Calculations on Ir at an Zr site in a-Ni50Zr50 (averaged over sites) with PBEsol on r2SCAN geometries (remark: not checked against measurements; a learned potential made the glass; only 1 site gave a value; sites were chosen for an easy hop of the host's atom) yield a migration barrier into a neighboring Zr vacancy of 0.87 eV.

Calculations on Cu on Zr's site in amorphous Zr61Ni39 (mean over sites) with r²SCAN (remark: not checked against measurements; a learned potential made the glass; only 1 site gave a value; sites were chosen for an easy hop of the host's atom) yield a migration barrier into a neighboring Zr vacancy of 0.87 eV.

With r²SCAN, we obtain for Cu on Zr's site in amorphous Zr41Si11N48 (mean over sites) (remark: not checked against measurements; a learned potential made the glass; other atoms move most in some hops; some hops don't start from their lowest state; only 2 sites gave a value; sites were chosen for an easy hop of the host's atom) a migration barrier into a neighboring Zr vacancy of 0.18 eV.

Calculations on Rh at an Zr site in a-Ru50Zr50 (averaged over sites) with r²SCAN (remark: not checked against measurements; a learned potential made the glass; some hops end in hardly any well; only 1 site gave a value; sites were chosen for an easy hop of the host's atom) yield a migration barrier into a neighboring Zr vacancy of 0.39 eV.